At the r²SCAN level, HfRh$_4$Ag$_2$Si in No. 123 shows an elastic constant C44 of 66.32 GPa, a Poisson's ratio (Hill average) of 0.386, a longitudinal speed of sound in a polycrystal of 4.836 km/s, a transverse speed of sound in a polycrystal of 2.087 km/s and an elastic Debye temperature of 285.0 K.
According to EAM (force field), Pd$_4$Ag$_5$ in No. 71 (under biaxial strain of +3% in the (100) plane) has an energy relative to the unstrained cell of 16.21 meV/atom and a mean in-plane stress, positive in tension of 5.224 GPa.
According to TASK, Ba2MgS3 in P-3m1 has a mean electron mass of 0.45 electron masses.
According to HSE06, WIr$_3$ in No. 221 has a density of states within about 0.2 eV of the Fermi level of 0.525 states/eV per atom and a mean Fermi velocity of 5.512 10⁵ m/s.
At the HSE06 level, Cs$_2$PbTe$_2$ in No. 72 (under biaxial strain of -2.4% in the (001) plane) shows a volume of 50.4 Å³ per atom.
At the r²SCAN level, C$_6$H$_{18}$Cr$_2$N$_{12}$ in No. 148 (under 2 GPa) shows a largest spin moment on one atom of 2.683 μB.
At the LDA level, B2 TiRu in No. 221 (+1.5% axial strain in the [111] direction) shows a density of states within about 0.2 eV of the Fermi level of 0.262 states/eV per atom, a mean Fermi velocity of 7.086 10⁵ m/s, an energy relative to the unstrained cell of 2.289 meV/atom and a uniaxial stress, positive in tension of 3.659 GPa.
According to PBEsol, Ta4Mo3 in I4/mmm has a bulk modulus of 240 GPa.